Computed values

an O vacancy near the interface of HfO2 on GaN(0001), 4.7 Å into the amorphous HfO2 from interface 2, the N face, (000-1), of GaN against HfO2, at a site bonded to 3 Hf
functional: HSE06
remark: one site in one model; one charge is only metastable; the glass itself may hold the carrier; not converged with the cell's size; a lower structure may be missing; this method missed its lab check; includes rebonding
vertical level above valence band of GaN (charge +1 to +2): 2.07 eV
relaxation energy after the vertical transition (charge +1 to +2): 1.71 eV
mass-weighted displacement ΔQ between the charge states (+2/+1): 11.0 amu^½ Å

an O vacancy near the interface of Al2SiO5 on GaN(0001), 3.3 Å into the amorphous Al2SiO5 from interface 1, the Ga face, (0001), of GaN against Al2SiO5, at a site bonded to 2 Al + 1 Si
functional: HSE06
remark: one site in one model; one charge is only metastable; includes a wider rearrangement of the stack; not converged with the cell's size; a lower structure may be missing; this method missed its lab check; includes rebonding
vertical level above valence band of GaN (charge +1 to +2): 0.02 eV
relaxation energy after the vertical transition (charge +1 to +2): 4.42 eV
mass-weighted displacement ΔQ between the charge states (+2/+1): 14.6 amu^½ Å